1. B1 CdS, -0.5% (110) biaxial strain: MACE-MPA-0 (machine-learned potential) total energy per atom referenced to zero strain 0.380 meV per atom, mean in-plane stress σ_∥ (positive = tensile) -0.586 GPa
2. Hf2CrAuC (space group P4/mmm), under 4 GPa: HSE12s near-Fermi-level density of states (DOS, window half-width ≈ 0.2 eV) 0.400 states/eV per atom